[r2SCAN+rVV10] methylated amorphous SiO2 (a model of SiOCH), with 2.8 Si-CH3 and 1.4 OH per nm², carrying the product of O-H* + MoCp2H2 → O-MoH2(C5H5)* + CpH, H2 adsorbed, surface cell area 1.45 nm² (remark: one patch of a glass that a learned potential made; the slab may have a lower form): shortest distance from the molecule's H to the surface's Mo = 1.94 Å, elongation of the molecule's most stretched H-H bond on adsorption = 10 %, net Bader charge of the adsorbed molecule = -0.07 e
[transition-state theory on optB88-vdW//r2SCAN+rVV10] clean (110) facet of W, reaction Ru(acac)3 → Ru(acac)2* + acac* (Ru(acac)3 = tris(acetylacetonato)ruthenium), lateral cell area 1.48 nm², under 10 Pa of gas (remark: r2SCAN+rVV10 missed its lab check on sticking probabilities; a higher saddle may lie on the way; a lower path may exist; a structure isn't fully relaxed; crowded by its periodic images; the adsorbed molecule has a nearly broken bond; the product can fall back, so it assumes a further step that takes 1 s): log10 of the net rate per site in s⁻¹, ignoring competing reactions (150 °C) = -1.0, log10 of the net rate per site in s⁻¹, ignoring competing reactions (250 °C) = -0.3, log10 of the net rate per site in s⁻¹, ignoring competing reactions (350 °C) = 0.1, log10 of the net rate per site in s⁻¹, ignoring competing reactions (450 °C) = 0.4
[optB88-vdW//r2SCAN+rVV10] clean (0001) facet of Ru, reaction CCTBA → Co2(CO)5(C6H10)* + CO* (CCTBA = dicobalt hexacarbonyl tert-butylacetylene) at a full inhibitor layer of aniline (bound by aniline → C6H6N* + ½ H2; 1.9 per nm²), surface cell area 1.57 nm² (remark: not checked against measurements; other bonds change too): reaction energy (from the separated reactants to the adsorbed products) = -3.59 eV
[r2SCAN+rVV10] adsorbate-free amorphous HfO2, tetrakis(dimethylamido)hafnium adsorbed on a full inhibitor layer of aniline (bound by aniline → C6H6N* + H*; 1.7 per nm²), less one molecule per cell,, surface cell area 1.19 nm² (remark: not checked against measurements; one patch of a glass that a learned potential made; the reference layer relaxed to a lower form): molecular adsorption energy (negative if bound) = -3.23 eV
[r2SCAN+rVV10] bare Mo(110), MoO2Cl2 adsorbed on a full inhibitor layer of iodoethane (bound by EtI → C2H5* + I*; 2.6 per nm²), 1.54 nm² cell (remark: not checked against measurements; the inhibitors move aside, over an unknown barrier): molecular adsorption energy (negative if bound) = -2.76 eV
[r2SCAN+rVV10] pristine (100) surface of TiN, reaction Si2Cl6 → SiCl3* + SiCl3*, surface cell area 1.16 nm²: zero-point correction to the transition-state energy (relative to the separated reactants) = -0.05 eV
[transition-state theory on optB88-vdW//r2SCAN+rVV10] clean (111) facet of Cu, reaction [C4H9S]* + MoO2Cl2 → Cl* + [C4H9S]MoO2Cl at a full inhibitor layer of butanethiol (bound by BuSH → C4H9S* + ½ H2; 6.1 per nm²), less one molecule per cell,, lateral cell area 1.48 nm², under 10 Pa of gas (remark: not checked against measurements; from a constrained structure, not a true saddle; the top may be a constrained point on the way into the layer; with estimated vibrations): Arrhenius activation energy of the reaction from the adsorbed state (400 °C) = 0.40 eV